DFT results

According to PET-OMat-S+D3(BJ) (machine-learned potential), ordered Mg0.2Cd0.2Zn0.6Te (space group R3m, No. 160) has a formation enthalpy of -0.45 eV atom⁻¹.
Experiment gives Ni3Sn (P63/mmc) a formation enthalpy of -97.3 kJ/mol (298 K). At the PBEsol level, Ni3Sn (space group P63/mmc) shows a formation enthalpy of -0.22 eV atom⁻¹.
At the r²SCAN level, In6GaAs2Sb5 (space group R3m) shows a formation enthalpy of -0.24 eV atom⁻¹.
According to LDA, Ti2NbVO8 (space group Imm2) (remark: doubtful: it includes the strain energy of another functional's geometry) has a formation enthalpy of -3.21 eV atom⁻¹.
At the r²SCAN level, ordered Pb2SnMgTe1.5S2.5 (space group P1, No. 1) shows a formation enthalpy of -0.67 eV atom⁻¹.
At the PET-OMat-S+D3(BJ) (machine-learned potential) level, GaGeSe (space group R-3m, No. 166) shows a formation enthalpy of -0.36 eV atom⁻¹.
According to PBEsol, Mg2Zn4S5Se (space group P1) has a formation enthalpy of -0.98 eV atom⁻¹.
According to vdW-DF-cx, La4CoBiSb (space group Amm2) has a formation enthalpy of -0.65 eV atom⁻¹.
At the WC level, Pb5SSe4 (space group I4/m) (remark: doubtful: it includes the strain energy of another functional's geometry) shows a formation enthalpy of -0.60 eV atom⁻¹.
According to PBEsol, chalcopyrite GaLiTe2 has a formation enthalpy of -0.58 eV atom⁻¹.
According to PBEsol, CoV2BaO8 (space group P-3, No. 147) (remark: doubtful) has a formation enthalpy of -2.19 eV atom⁻¹.
At the vdW-DF-C09 level, ordered Sr0.5Ca0.5O (space group I4_1/amd, No. 141) shows a formation enthalpy of -3.20 eV atom⁻¹.
In the lab, CaSiO3 (C2/c) shows a formation enthalpy of -1580.1 kJ/mol (α-wollastonite, 298 K). At the PBEsol level, two-layer pseudowollastonite (CaSiO3) (space group C2/c, No. 15) shows a formation enthalpy of -3.08 eV atom⁻¹.
Measurements on La2O3 (A-type, P-3m1) find a formation enthalpy of -1793.7 kJ/mol (298 K). At the MACE-MPA-0 (machine-learned potential) level, C-type La2O3 shows a formation enthalpy of -3.63 eV atom⁻¹.
According to PBEsol, GaIn2P2As (space group Cm, No. 8) has a formation enthalpy of -0.24 eV atom⁻¹.
At the PBEsol level, post-perovskite RuCaO3 shows a formation enthalpy of -1.88 eV atom⁻¹.
In the lab, CoS2 (Pa-3) shows a formation enthalpy of -153.2 kJ/mol (298 K). According to PBEsol, cattierite (CoS2) has a formation enthalpy of -0.52 eV atom⁻¹.
At the MS-PBEl level, W3S2Te2Se2 (space group Imm2, No. 44) (remark: doubtful: it includes the strain energy of another functional's geometry) shows a formation enthalpy of -0.38 eV atom⁻¹.
At the PBEsol level, ordered RuCo4In2.5Ga0.5 (space group I4/mmm, No. 139) shows a formation enthalpy of 0.13 eV atom⁻¹.
At the SevenNet-0 (machine-learned potential) level, ordered InP0.2As0.8 (space group Imm2, No. 44) shows a formation enthalpy of -0.22 eV atom⁻¹.
According to BEEF-vdW, ordered RhPSe0.5S0.5 (space group P2_1, No. 4) has a formation enthalpy of -0.63 eV atom⁻¹.
According to r²SCAN, PdCo2Se4 (space group C2/m, No. 12) has a formation enthalpy of -0.31 eV atom⁻¹.
According to BLYP, TiHfZr7 (space group P-6m2) (remark: doubtful: it includes the strain energy of another functional's geometry) has a formation enthalpy of 0.04 eV atom⁻¹.
According to vdW-DF3-opt1, SnRu (space group Pm-3m, No. 221) (remark: doubtful: it includes the strain energy of another functional's geometry) has a formation enthalpy of -0.06 eV atom⁻¹.